Calculated properties

A Mo atom (bonded to 5 S at 2.36 to 2.37 Å; 2.4 Å from the defect's centre; 2.9 Å into the monolayer MoS2 from the other interface) at an S vacancy (charge +1; spin moment 1 μB; 1.5 Å into the monolayer MoS2 from the interface) in a stack of amorphous SiO2/monolayer MoS2 stack was studied in r2SCAN ΔSCF on HSE06+D3(BJ) geometries (remark: atoms' shifts narrowly missed their lab check; one small model of the interface; the mean of any spin-split line; includes a wider rearrangement of the stack; atoms move off their sites; includes a move of the unpaired electrons, which photoemission may not show), where its ΔE_B(Mo 3d) relative to the mean defect-free monolayer MoS2 line equals 0.28 eV.
A nitrogen–niobium defect pair (N_S–Nb_Mo) in molybdenite (molybdenum disulfide) (P63/mmc) (2H polytype, at the measured lattice, charge 0, atom: Mo with 1 N at 2.00 Å and 5 S at 2.40 to 2.43 Å, 2.0 Å from the defect) was studied in r2SCAN ΔSCF (remark: such values missed their lab check, which had only other elements), where its Mo 3d XPS chemical shift relative to the defect-free host equals -0.11 eV, its Mo 3d initial-state CLS vs. defect-free bulk equals -0.08 eV and its final-state term of the Mo 3d CLS (referenced to the defect-free bulk) equals -0.03 eV.
A Mo atom (bonded to 1 F at 2.14 Å, 1 O at 2.22 Å and 8 Mo at 2.65 to 3.17 Å; bonded to the added F; in the electrode's outer plane) at interstitial F (1.7 Å into the amorphous SiO2 from the electrode's outer plane) in a stack of Mo(110)/amorphous SiO2/Mo(110) with an excess of 1.8 O atoms nm⁻² was studied in PBEsol ΔSCF on r2SCAN geometries (remark: atoms' shifts narrowly missed their lab check; one small model of the interface; the stack has a lower, rebuilt form), where its Mo 3d core-level shift relative to the same atom in the defect-free structure equals 0.27 eV, its initial-state term of ΔE_B(Mo 3d) relative to the same atom in the defect-free model equals 0.30 eV and its final-state term of ΔE_B(Mo 3d) relative to the same atom in the defect-free model equals -0.03 eV.
Within HSE06 ΔSCF on HSE06+D3(BJ) geometries, a Mo atom (bonded to 5 S at 2.37 to 2.39 Å; 2.4 Å from the defect's centre; 2.9 Å into the monolayer MoS2 from the other interface) at an S vacancy (charge -2; spin moment 2 μB; 1.6 Å into the monolayer MoS2 from the interface) in a stack of amorphous Al2O3/monolayer MoS2 stack (remark: atoms' shifts narrowly missed their lab check; one small model of the interface; the mean of any spin-split line) is found to have a ΔE_B(Mo 3d) relative to the mean defect-free monolayer MoS2 line of -1.68 eV.
Within LAK ΔSCF on r2SCAN geometries, a Mo atom (bonded to 2 O at 2.02 to 2.19 Å and 7 Mo at 2.55 to 3.16 Å; bonded to the added O; in the electrode's outer plane) at interstitial O (1.1 Å outside the electrode's outer plane) in a stack of Mo(110)/amorphous Al2O3/Mo(110) with an excess of 6.2 O atoms nm⁻² (remark: atoms' shifts narrowly missed their lab check; one small model of the interface; the stack has a lower, rebuilt form) is found to have a Mo 3d core-level shift relative to the same atom in the defect-free structure of 0.16 eV.